Computed values

KTlBeCl4 in P21/m by r2SCAN shifted to the HSE06 gap + SOC -> 589 nm index of refraction with vibration direction approximately normal to (100) 1.82, refractive index nb at 589 nm 1.84, refractive index n for 589 nm light polarised at 7° to the c axis 1.85